Simulation summary

r²SCAN+D4, averaged at 300 K gives ZrSeS (P3m1) an average effective mass of holes of 0.47 m0.

r²SCAN predicts that Rb$_2$LiH$_2$(BH$_4$) (P-4m2) has a mean atomic volume of 14.7 Å^3/atom.

GGA-PBEsol gives CsRuIrAs$_2$ (I-4m2) a resistivity of a square wire of width 8 nm at 300 K of 38.6 μΩ cm.

r²SCAN predicts that CaNiCu3Al (Amm2) has a ΔE$_f$ of -0.24 eV per atom.

r²SCAN gives PrHg$_2$ (P6/mmm) (remark: 4f moments left out) a largest atom-resolved magnetic moment of 0.13 μ_B, a spontaneous magnetization of 0.04 T, a magnitude of the spin polarization at the Fermi level of 24 % and an energy advantage of parallel spin alignment over the best alternative arrangement of 6 meV per magnetic atom.

r²SCAN with independent particles and G0W0's gap predicts that Ca2TiSiO6 (Fm-3m) has an ion-clamped dielectric constant within the independent-particle approximation (IPA) of 4.07, a reciprocal dispersive power of 33.2, a polarization anisotropy of the absorption onset of 0.00 eV and an α(230 nm) of 9.69 per μm.

DD-r²SCANH with spin-orbit coupling predicts that BaTaNbO$_6$ (P-1) has a DD-r2SCANH minimum direct gap minus fundamental gap of 0.59 eV.

r²SCAN, of the electrons alone gives Ge$_3$TeI$_2$Br$_2$ (C2) a refractive index n of 2.750 and a birefringence of 0.913.